Simulation summary

## Cu2ZnGeSe3Te (Cm)
DFT (r2SCAN) results
remark: without LO-TO splitting
ω$_{max}$(Γ): 254 cm-1

## LaRh$_2$Zn$_4$ (I4/mmm, No. 139), fixed LaRh$_2$Cu$_4$ cell
r2SCAN+SOC results
D(E) averaged from about 0.2 eV below to about 0.2 eV above E$_F$: 0.526 states/eV per atom